Calculations on garnet-type Na₃O₁₂Sc₂V₃ with r²SCAN+U yield a shear modulus of 43 GPa and a Young's modulus of 110 GPa.
With r²SCAN, we obtain for tetragonal IrTi a shear modulus of 90 GPa and a Young's modulus of 241 GPa.
With r²SCAN+rVV10, we obtain for Ag₅F₁₃Hf₂ in P1, no. 1 a shear modulus of 14 GPa and a Young's modulus of 38 GPa.
Calculations on Cd₈Sb₂Te₅ in C2/c, no. 15 with r²SCAN+rVV10 yield a shear modulus of 14 GPa and a Young's modulus of 39 GPa.